Calculated properties

Compound  Symmetry  System  Method  Result
orthorhombic GaAlN$_2$  Pna2$_1$, No. 33  -  hybrid DFT (HSE06)  complexity factor of the holes in HSE06 1.6; hole mass in HSE06, in the lightest direction 0.58 mₑ; hole mass in HSE06, in the heaviest direction 2.48 mₑ; least vertical distance from the holes' band to the next, near its edge, in HSE06 0.00 eV; assured complexity factor of the holes in HSE06 1.6; assured density-of-states mass of the holes in HSE06 1.60 mₑ
Rb5Gd2Sc3O10  Cmcm  -  hybrid DFT (HSE06)  computed band gap 4.99 eV
orthorhombic Ru$_2$Nb$_3$O$_{10}$  Pna2$_1$, No. 33  (010) surface  DFT (r2SCAN)  surface energy 1.66 J/m2
monoclinic CuCd$_2$InSe$_4$  Cm, No. 8  neutral missing Se atom (v$_{Se}$), Se-rich chemical potentials  r²SCAN+rVV10  formation energy 2.06 eV